At the r2SCAN+rVV10 level, a surface Mo atom (bonded to H, O and 10 Mo, and to Si of the adsorbate; 1.1 Å below the adsorbate-free surface's top heavy atom) beside reacted trisilylamine (split into H6NSi3 (on Mo and O) and 3 × H (on Mo)) on 0.5 ML O(3-fold hollow)/Mo(110)-(2×1) (adsorption density 0.89 nm⁻²) (remark: other products may be lower) shows a bond length Mo-H of 2.02 Å, a bond length Mo-O of 2.13 Å, a shortest bond length Mo-Mo of 2.61 Å, a longest bond length Mo-Mo of 3.30 Å and a bond length Mo-Si (to the adsorbate) of 2.64 Å.